Calculated properties

| crystal | space group | case | method | remark | result |
|---|---|---|---|---|---|
| tetragonal BiScZr | I4/mmm, No. 139 | (110)-plane biaxial strain: -3% | MACE-MPA-0 (machine-learned potential) | - | elastic strain energy 24.90 meV atom⁻¹; mean biaxial stress (tension positive) -5.878 GPa |
| tetragonal BaCo$_{4}$P$_{8}$Sr | P4/mmm, No. 123 | (001)-plane biaxial strain: +2% | optB86b-vdW | doubtful | elastic strain energy 8.235 meV atom⁻¹ |